Simulation summary

Formula  Space group  Functional  E_f [eV atom⁻¹]  experiment
sulvanite copper niobium sulfide  P-43m  GGA-PBE  -0.62  -
Al2SiO4(OH)2  Pnma  r2SCAN0  -2.67  -
tetragonal barium tungstate  -  MS2  -2.69  formation enthalpy = -407.7 kcal/mol (298 K)
tetragonal Ni2B (dinickel boride)  I4/mcm  HSE06+D3  -0.27  formation enthalpy = -63.8 kJ/mol, or -0.22 eV/atom (tetragonal, 298 K)
orthorhombic CoB (cobalt monoboride)  Pnma  HSEsol  -0.13  -
hexagonal ThSi2 (thorium disilicide)  P6/mmm  rVV10  -0.50  formation enthalpy = -174.1 kJ/mol (hexagonal, 298 K)
pyrochlore KO6Os2  -  vdW-DF2  -1.50  -
tetragonal CaC2 (calcium carbide)  I4/mmm  vdW-DF3-opt2  -0.07  formation enthalpy = -59.8 kJ/mol, or -0.207 eV/atom (C11, 298 K)